Computed values

H₂CdGeO₄ in Pm by GW (G0W0@PBE) => theoretical band gap Eg 3.06 eV